RPBE//r2SCAN+rVV10 predicts that the reaction O-H* + BCl3 → O-BCl2* + HCl (first ligand exchange) on hydroxylated m-HfO2(-111) slab carrying 2.3 terminal OH, 2.3 bridging OH and 2.3 H2O per square nanometre (1.31 nm² surface cell) (remark: not checked against measurements) has a reaction energy at the best site found, after byproduct desorption and relative to the separated reactants of -0.58 eV.
RPBE//rev-vdW-DF2 predicts that the reaction AlH(CH3)2* → Al(CH3)2* + H* on Al-terminated RuAl(100) precovered with 1.9 dmbd per nm² (1.61 nm² cell, dmbd: 2,3-dimethylbutadiene) (remark: the clean surface's cell may differ in width) has a transition-state energy relative to that on the clean surface, both referenced to the gas phase of 0.89 eV.
rev-vdW-DF2 predicts that the band of the Si-O stretch of OH bonded to Si (mixed with the antisymmetric Si-O stretch of O bonded to two Si; the lower in wavenumber of 2 such; one mode per cell) at the reacting site after the step O-H* + O-Si(nPr)Cl2* → (O)2Si(nPr)Cl* + HCl (earlier: Si(nPr)Cl3 binds at O-H and loses Cl as HCl) on amorphous SiO2 surface model (OH coverage = 4.1 nm⁻²) (1.5 nm² supercell) (remark: such values missed their lab check in r2SCAN+rVV10; one small patch, and a learned potential made the glass; the product may have lower forms) has a harmonic vibrational frequency of 950 cm⁻¹.
r2SCAN with half a core hole gives an O atom (of a hydroxyl; neighbours Zn at 1.92 Å (which has 4 O), Zn at 2.07 Å (4 O), Zn at 2.09 Å (4 O); H at 0.997 Å; 1.0 Å from the defect) at interstitial H (charge +1; as a hydroxyl; nearest metals Zn at 2.3 Å, Zn at 2.4 Å, Zn at 2.5 Å, Zn at 2.7 Å and Zn at 3.0 Å) in amorphous Ga-Zn-O with Ga:Zn = 1:5 (broadened by 1 eV, energy scale aligned to the experimental peak of ZnO) (remark: not checked against measurements; a learned potential made the glass) an O K-edge XAS cross section at the maximum of the sole peak of 1.36 Mb.
HSE predicts that an oxygen interstitial defect in wurtzite AlN (space group P6_3mc, #186) (overall spin moment 0 μB when the defect charge is 0, 1 μB when it is -1) (remark: one charge is never the lowest (negative U); the carrier changes its orbital on the way; one vibration describes it poorly; such barriers missed their lab check, and real ones can be far lower) has a hole capture barrier Eb (classical, CCD, initial charge state q = -1) of 0.64 eV.
binary-encounter-Bethe (BEB) theory on G0W0 levels//ωB97X-D3(BJ) gives gaseous MoH(CO)5 (name: pentacarbonylhydridomolybdenum) (remark: not checked against measurements) a total ionization cross section at an incident electron energy of 70 eV of 20.8 Å², a total ionization cross section at an incident electron energy of 100 eV of 20.9 Å², a total ionization cross section at an incident electron energy of 200 eV of 17.5 Å², a total ionization cross section at an incident electron energy of 500 eV of 10.8 Å² and a total ionization cross section at an incident electron energy of 1000 eV of 6.65 Å².
PBEsol ΔSCF on r2SCAN+rVV10 geometries gives a Co atom (bonded to 3 C and N, and to 3 Mo of the surface) of intact adsorbed Co(CO)3(NO) on adsorbate-free Mo(110) (coverage 0.89 × 10¹⁴ cm⁻²) (remark: not checked against measurements; less sure for a transition metal in a compound) a work-function-corrected Co 2p3/2 binding-energy shift (φ of the adsorbate-free surface added) relative to Co coordinated by N and 3 C in the free Co(CO)3(NO) molecule of -3.68 eV.
PBE0-D3(BJ) on r2SCAN+rVV10 geometries predicts that the reaction Ge-Ge + CH3OH → Ge-OCH3 + H-Ge of one molecule with one Ge-Ge bond in amorphous GeSe (at one 2.52 Å bond picked for a low transition state and for a low product, with the attacked Ge bonded to 3 Se and 1 Ge, and the leaving Ge to 2 Se and 2 Ge at angles of 96°, 102° and 140° to the bond) (remark: not checked against measurements; a learned potential made the glass) has a pre-reactive complex energy relative to the separated reactants (free molecule and empty glass) of -0.07 eV.
DD-RSH-CAM + a hydrogenic model with r2SCAN's band mass predicts that interstitial Cu in Ga7AlAs8 (space group F-43m) (an ordered alloy) (remark: a lower state may be missing; spin-orbit coupling matters here, and is left out; less sure for a partly filled d or f shell; this method missed its lab check) has a (+/0) defect level above the top of the valence band of 1.71 eV and a (+/0) defect level below the bottom of the conduction band of 0.00 eV.
HSE06 on r2SCAN geometries gives a Ga atom (bonded to 4 O; 3.70 Å from the defect) at an O vacancy (charge 0; the missing O was bonded to 1 Ga and 3 Zn; nearest metals Zn at 1.7 Å, Zn at 1.8 Å, Zn at 1.9 Å, Ga at 3.0 Å and Zn at 3.2 Å) in amorphous Ga-Zn-O with Ga:Zn = 1:2 (remark: such values missed their lab check; a learned potential made the glass; includes a lasting rearrangement of the glass) a ⁷¹Ga quadrupole coupling C_Q (eQV_zz/h) of 12.8 MHz.
RPBE gives a single B adatom on Ni(100) a nearest-neighbor Ni distance at the lowest-energy site of 1.92 Å, a perpendicular height over the clean surface's highest atom, in the most favorable site of 0.48 Å, a net atomic charge from Bader analysis at the most stable site of -0.14 e and an abs(μ_spin) on the adatom (Hirshfeld, lowest site) of 0.06 μB.
r2SCAN ΔSCF on HSE06 geometries gives an N atom (bonded to 3 Si at 1.68 to 1.72 Å; 3.4 Å from the defect's centre; 3.8 Å into the amorphous Si3N4 from the other interface) at interstitial H (charge +1; 4.2 Å into the amorphous Si3N4 from the interface) in a stack of Si3N4 on Si(001) (remark: atoms' shifts narrowly missed their lab check; one small model of the interface) an EB − ⟨EB⟩ for N 1s (average taken inside the amorphous Si3N4 without the defect) of 0.32 eV.
PBEsol on HSE06 geometries predicts that Ni on Ge's site in rutile GeO2 (space group P42/mnm) (charge -2, spin 1, about D2h symmetry, nucleus: Ge with 6 O at 1.81 to 1.96 Å, 3.39 Å from the atom with the most spin, mean of 4 alike) (remark: the isotropic part lacks core polarization) has a ⁷³Ge Fermi contact hyperfine interaction of -1.27 MHz and a ⁷³Ge anisotropic hf coupling A_aniso (A∥ = A_iso + 2A_aniso) of -0.12 MHz.
r2SCAN+rVV10 predicts that non-polar orthorhombic (Pbcn) Hf0.5Zr0.5O2 with Al on 12.5% of the cation sites and Mo on 6.25% of the cation sites (stress-free, one quasi-random Hf13Zr13Al4Mo2O64 cell) (remark: not checked against measurements) has a minimum pseudocubic lattice parameter of 4.892 Å, a median of the three pseudocubic lattice parameters of 5.115 Å and a longest pseudocubic lattice parameter of 5.596 Å.
HSE06 on r2SCAN geometries predicts that Si-substituted BP (F-43m, P-site dopant fraction 6.25%, dopant concentration 2.7×10²¹ cm⁻³) (non-SOC calculation, ordered array of neutral impurities, host at its undoped r2SCAN lattice constants) (remark: this method missed its lab check) has a hole optical effective mass of 0.445 m_e and an unscreened Drude plasma energy of 2.88 eV.
r2SCAN-D4//ωB97X-D3(BJ) gives the homogeneous gas reaction in which TaHI4 and AlH3 swap ligands to yield TaH2I3 and AlH2I (remark: not checked against measurements) a TS enthalpy at 298 K relative to separated reactants (singlet pathway, step 2 of 2) of -78.9 kJ/mol.
DD-PBE0 on HSE06 geometries gives a defect pair of aluminum at the silicon position and boron at the silicon position in Si2N2O (space group Cmc2_1, #36) (charge 0, spin 1, about C1 symmetry, nucleus: Si with 1 O at 1.60 Å and 3 N at 1.70 to 1.81 Å, 4.29 Å from the atom with the most spin) (remark: the isotropic part lacks core polarization) an A_iso(²⁹Si) of 14.5 MHz and a ²⁹Si dipolar hyperfine coupling T (A∥ = a_iso + 2T) of 0.24 MHz.
r²SCAN predicts that a Ga atom (bonded to 4 O; 3.94 Å from the defect) at interstitial H (charge -1; as a hydroxyl; nearest metals In at 2.4 Å, Ga at 2.6 Å, In at 2.8 Å, Ga at 3.1 Å and Ga at 3.3 Å) in amorphous In-Ga-O with In:Ga = 1:1 (remark: not checked against measurements; a learned potential made the glass; metals trap two of the electrons, and in HSE06 such forms are almost never as stable as charge +1; without the cell's charged background, about 0.2 eV higher per unit of positive charge; with the core hole its sign may differ) has an initial-state Ga 1s core-level binding energy shift relative to the Ga average in the defect-free film of 0.33 eV and an initial-state contribution to the Ga 1s binding energy shift, referenced to the same atom with no defect present of 0.25 eV.
PW6B95-D3(BJ)//ωB97X-D3(BJ) gives the reactant complex of the gas-phase abstraction Cu(P(CH3)3)(acac) + CH3 → Cu(CH3C(O)CHC(CH2)O)(P(CH3)3) + CH4 (doublet; acac: acetylacetonate) (remark: not checked against measurements) an enthalpy at 298 K with respect to the infinitely separated reactants of -64.5 kJ/mol.
GGA-PBEsol gives diffusion of W along the fcc Rh Σ5 (210)[001] symmetric tilt GB (remark: the same calculation in r2SCAN missed its lab check) an energy difference between substitutional W and the most stable state of W there of 0.00 eV, an energy of the W_Rh–V_Rh pair relative to the most stable W state there of 1.16 eV and an excess energy of interstitial or interstitialcy W over the most favorable W state there of 1.24 eV.
r2SCAN+rVV10 predicts that the reaction O-H* + (O)2Zr(C5H5)(NMe2)* → (O)3Zr(C5H5)* + HNMe2 (later ligand exchange; following O-H* + ZrCp(NMe2)3 → O-Zr(C5H5)(NMe2)2* + HNMe2 and then O-H* + O-Zr(C5H5)(NMe2)2* → (O)2Zr(C5H5)(NMe2)* + HNMe2; the grafted Zr is bonded to three O of the surface) on hydroxylated α-Al2O3(0001), with 15.3 bridging OH per nm² (1.37 nm² cell) (remark: the proton has already passed before the step; the saddle may be that of another motion; the starting fragment isn't quite the equation's; charges from the smooth valence density) has a Bader charge on the reacting Zr atom in the transition state of 2.44 e and a Bader charge on the reacting N atom in the transition state of -1.16 e.
transition-state theory on r2SCAN+rVV10 predicts that the ligand transfer F* + B(CH3)3 → CH3* + BF(CH3)2, which hands CH3 to the added Zr atom (originally bonded to 6 F) on β-ZrF4(100) with one added ZrF4 unit (1.54 nm² cell) (remark: this method missed its lab check on barriers; a lower path may exist; the products lie above the transition state) has a log10 of the pseudo-first-order rate constant in s⁻¹ per free site, from the gas at 1 Torr and 150 °C of -4.1, a log10 of the pseudo-first-order rate constant in s⁻¹ per free site, from the gas at 1 Torr and 250 °C of -3.5, a log10 of the pseudo-first-order rate constant in s⁻¹ per free site, from the gas at 1 Torr and 350 °C of -3.1, a log10 of the surface reaction rate constant in s⁻¹ at 150 °C, from the adsorbed state of 4.4, a log10 of the surface reaction rate constant in s⁻¹ at 250 °C, from the adsorbed state of 5.7 and a log10 of the surface reaction rate constant in s⁻¹ at 350 °C, from the adsorbed state of 6.5.
optB86b-vdW gives a bilayer of GaSe-type GaInSe2 (Se-In-Ga-Se from the bottom) on ZrSe2 midway between AbC AbbA and AbC BccB stacking (stacking notation starts at the bottom, capitals mark anions, common in-plane lattice imposed on the layers) (remark: not checked against measurements; sensitive to the choice of valence shells) an energy relative to AbC AbbA stacking of 22.86 meV per unit cell and an interlayer distance between facing atomic planes of 3.172 Å.
LAK on r2SCAN geometries gives an In atom (bonded to 5 O; 3.96 Å from the defect) at an O vacancy holding one H (charge +1; as H on metal; the missing O was bonded to 2 In and 1 Ga; nearest metals Ga at 2.0 Å, In at 2.3 Å, In at 2.7 Å, Zn at 3.7 Å and Ga at 3.8 Å) in amorphous In-Ga-Zn oxide (In:Ga:Zn = 10:1:1) (remark: such values missed their lab check, which had only other elements; a learned potential made the glass; the sign means little, as η is near 1) a quadrupole coupling constant C_Q of ¹¹⁵In of 196 MHz.